Simulation summary

[GGA-PBEsol] cubic Ca4MgCo in F-43m: atomic volume = 28.8 Å^3/atom
[r2SCAN+rVV10] Ag2BeSnSe4 in I-4: atomic volume = 24.1 Å^3/atom